First-principles data

| Compound | System | Functional | Remark | Result |
|---|---|---|---|---|
| uncharged 180° domain wall in an NbOI2-type monolayer of NbOI2 | at +4% strain along the metal-oxygen chain axis with the other axis held, started within a pair of chains, two walls per 4 cells | PBEsol | not checked against measurements; the wall may be at a saddle, and functionals differ widely | domain wall energy (negative if stripe domains are favored) 1.78 meV/Å; wall width (from the steepest gradient between rows) 3.1 Å; maximum polar displacement between domain walls normalized to the single-domain value 1 |
| uncharged 180° domain wall in an NbOI2-type monolayer of NbOBr2 | at +2% strain along the metal-oxygen chain axis with the other axis held, started within a pair of chains, two walls per 2 cells | LDA | not checked against measurements; the wall may be at a saddle, and functionals differ widely | domain wall energy (negative if stripe domains are favored) 0.88 meV/Å; maximum polar displacement between domain walls normalized to the single-domain value 0.97 |
| uncharged 180° domain wall in a CuInP2S6-type monolayer of CuInP2S6 | started between two rows of mobile ions, two walls per 4 cells | PBEsol | not checked against measurements; the wall may be at a saddle, and functionals differ widely | domain wall energy (negative if stripe domains are favored) -5.48 meV/Å; wall width (from the steepest gradient between rows) 5.3 Å; maximum polar displacement between domain walls normalized to the single-domain value 1.01 |
| uncharged 180° domain wall in an SnS-type monolayer of SnS | at +4% strain along the armchair axis with the other axis held, started on a row with an upper metal, two walls per 10 cells | LDA | not checked against measurements; the wall may be at a saddle, and functionals differ widely | domain wall energy (negative if stripe domains are favored) 19.86 meV/Å; wall width (from the steepest gradient between rows) 10.60 Å; maximum polar displacement between domain walls normalized to the single-domain value 0.94 |
| uncharged 180° domain wall in an SnS-type monolayer of GeSe | started between two rows, two walls per 6 cells | r2SCAN+rVV10 | not checked against measurements; the wall may be at a saddle, and functionals differ widely | domain wall energy (negative if stripe domains are favored) 163.11 meV/Å; maximum polar displacement between domain walls normalized to the single-domain value 1.01 |